DFT-PBEsol run on isolated W adatom on Cu(100) with 25% In in the top layer (remark: not checked against measurements; the adatom is metastable, as it's lower once it enters or rearranges the surface; it may sink or react before it hops; functionals disagree on its spin; the added element's arrangement is assumed) finished: hopping diffusion barrier in the easiest direction = 0.645 eV, barrier for exchange with a surface atom = 0.100 eV